First-principles data

Na1 O8 P3 (C2/m) by LDA -> calculated smallest direct gap 4.886 eV